Simulation summary

With PBEsol, we obtain for the (010) surface of FeCr2Se4 in C2/m (5.4 Å film) (remark: doubtful) a calculated band gap of 0.00 eV. Calculations on the (100) surface of TiNi8 in I4/mmm (14.9 Å film) with r2SCAN yield a density of states within about 0.2 eV of the Fermi energy of 0.896 states/eV per atom, a spin polarization around the Fermi energy of -64.85 % and a maximum spin magnetic moment on a single atom of 0.960 μ_B. Calculations on Ti4Pt2SiGe3 in Amm2 with r2SCAN yield a D_calc of 8.890 g/cm^3, a mean nearest-neighbour distance of 2.486 Å, a lattice parameter a of 3.825 Å, a b-axis length of 8.962 Å, a c-axis lattice parameter of 9.019 Å and an avg. distance from Si to its 9 NNs of 2.572 Å. Calculations on the (110) facet of Cr-Ni-Zn compound CrNi5Zn4 in P4/mmm (7.3 Å film) with HSE06 yield a calculated band gap of 0.00 eV.